DFT results

La2Pd5Pt3Al6 (Pm) by WC (remark: doubtful: it includes the strain energy of another functional's geometry) -> energy of mixing from LaPt4Al3 and LaPd4Al3 in the R-3m structure 31.25 meV/atom